Simulation summary

Q: What does detailed balance with unit sticking on rev-vdW-DF2 give for CH3CH(CH3)NC(CH3)NC(CH3)CH3 adsorbed on the Al/Cu-terminated (101) surface of θ-CuAl2 (remark: this method missed its lab check on binding energies)?
A: The log10 of the desorption rate constant in s⁻¹ (200 °C) is -3.1, the log10 of the desorption rate constant in s⁻¹ (300 °C) is 1.0 and the log10 of the desorption rate constant in s⁻¹ (400 °C) is 3.8.